Simulation summary

MgI2/SnSe bilayer
functional: HSE06 with r²SCAN's spin-orbit shift
theoretical energy gap of SnSe: 1.51 eV
theoretical energy gap of MgI2: 4.25 eV

MoTe2/SnS2 bilayer
functional: HSE06 with r²SCAN's spin-orbit shift
remark: unreliable, as it has next to no gap
theoretical energy gap of SnS2: 2.46 eV
theoretical energy gap of MoTe2: 1.37 eV

ZrS2/PbI2 bilayer
functional: HSE06 with r²SCAN's spin-orbit shift
theoretical energy gap of PbI2: 2.54 eV
theoretical energy gap of ZrS2: 1.98 eV

SrFI/HfSSe bilayer
functional: HSE06 with r²SCAN's spin-orbit shift
theoretical energy gap of HfSSe: 1.41 eV
theoretical energy gap of SrFI: 5.42 eV

BiOCl on PtTeSe
functional: HSE06 with r²SCAN's spin-orbit shift
theoretical energy gap of PtTeSe: 1.13 eV
theoretical energy gap of BiOCl: 3.51 eV

YOI on CdPSe3
functional: HSE06 with r²SCAN's spin-orbit shift
theoretical energy gap of CdPSe3: 2.37 eV
theoretical energy gap of YOI: 4.44 eV

PtSSe on PtSTe
functional: HSE06 with r²SCAN's spin-orbit shift
theoretical energy gap of PtSTe: 1.23 eV
theoretical energy gap of PtSSe: 2.11 eV

HfS3/HfNCl bilayer
functional: HSE06 with r²SCAN's spin-orbit shift
theoretical energy gap of HfNCl: 3.37 eV
theoretical energy gap of HfS3: 1.94 eV

WSeS on ZrSSe
functional: HSE06 with r²SCAN's spin-orbit shift
theoretical energy gap of ZrSSe: 1.38 eV
theoretical energy gap of WSeS: 1.90 eV

WSi2N4/In2Se3-tet bilayer
functional: HSE06 with r²SCAN's spin-orbit shift
theoretical energy gap of In2Se3-tet: 1.50 eV
theoretical energy gap of WSi2N4: 2.73 eV

MoSeS/HfSeS bilayer
functional: HSE06 with r²SCAN's spin-orbit shift
theoretical energy gap of HfSeS: 1.41 eV
theoretical energy gap of MoSeS: 1.94 eV

ZrNBr/GeS bilayer
functional: HSE06 with r²SCAN's spin-orbit shift
theoretical energy gap of GeS: 2.38 eV
theoretical energy gap of ZrNBr: 2.58 eV